Calculated properties

Crystal  Symmetry  System  Theory  Remark  Surface energy [J/m²]  measured
ScPd6Sn  P4/mmm  (001) surface  r2SCAN  -  1.7  -
tetragonal Zr₄CuP  P4/mcc, #124  (001) surface plane  r2SCAN  -  1.8  -
trigonal Bi₄SnS₇  P3̄m1, #164  (101̄4) surface plane  r²SCAN+rVV10  -  0.4  -
YRhO3  Pnma  (110) surface  PBEsol  -  1.9  -
BaMg2Au3  Cmcm  (110) surface  r2SCAN  -  0.7  -
rhombohedral Ba₃Lu₄O₉  R3, #146  (112̄6) surface plane  r2SCAN  -  1.2  -
monoclinic Ti₃Pd₇  C2/m, #12  (111̄) surface plane  r2SCAN  -  2.0  -
SrMg3Zn12S16  I-43m  (211) surface  r2SCAN  -  0.7  -
monoclinic Ta₁₁OsSi₂₄  C2, #5  (010) surface plane  r2SCAN  -  2.3  -
tetragonal NiRu  P4/mmm, #123  (101) surface plane, spin-paired calculation  r2SCAN  -  2.2  -
tetragonal MgPt₅Si  P4/mmm, #123  (001) surface plane  r2SCAN  -  1.8  -
orthorhombic AgAl₁₆Ti₇O₄₀  Fmm2, #42  (111) surface plane  r2SCAN  may be polar  1.6  -
pyrite-type MgTe2  Pa-3  (302) surface  r2SCAN  -  0.4  -
Cs6OBr4  R-3c  (01-12) surface  r²SCAN+rVV10  -  0.3  -
trigonal Ca₇GaRu₁₆O₄₈  P3̄1m, #162  (101̄1) surface plane  r2SCAN  -  0.9  -
tetragonal CaLaPd₄Si₄  P4/mmm, #123  (113) surface plane  r2SCAN  -  1.2  -
monoclinic Fe₈Ni  C2/m, #12  (621̄) surface plane  r2SCAN  -  2.6  -
monoclinic LaTaN₃  P2₁/c, #14  (012) surface plane  r2SCAN  -  1.3  -
NaTa3N5  Cmcm  (001) surface  r2SCAN  -  1.3  -
cubic Y₃TlN  Pm3̄m, #221  (310) surface plane  r2SCAN  -  1.4  -
tetragonal Ga₂SiSe  I4̄2d, #122  (211) surface plane  r2SCAN  -  0.8  -
Cu16Cd7ZnSi8S32  Cm  (11-1) surface  r2SCAN  -  0.6  -
monoclinic Sr₂Rh₂Sb  C2/c, #15  (201̄) surface plane  r²SCAN+rVV10  -  1.1  -
orthorhombic ZrPdAs  Pmmn, #59  (031) surface plane  r2SCAN  -  1.4  -
cubic Pt₇Au  Fm3̄m, #225  (110) surface plane  r2SCAN  -  1.7  -
rhombohedral Ba₂MgB₆O₁₂  R3̄, #148  (011̄2) surface plane  r2SCAN  -  0.6  -
triclinic SbTe₂F₆  P1̄, #2  (100) surface plane  r²SCAN+rVV10  -  0.2  -
trigonal Ir₃Si₂  P3̄m1, #164  (101̄3) surface plane  LDA  -  2.6  -
rhombohedral MgAg₃Au₂  R32, #155  (0001) surface plane  r2SCAN  -  0.9  -
zinc-blende ZnSe  F-43m  (110) surface  r2SCAN  -  0.4  surface energy = 0.6 J/m² ((110) face, fracture energy, fracture experiments)
cubic AcB₆  Pm3̄m, #221  (111) surface plane  r2SCAN  -  1.6  -
tetragonal In₂AlSb₃  I4̄m2, #119  (116) surface plane  r²SCAN+rVV10  -  0.6  -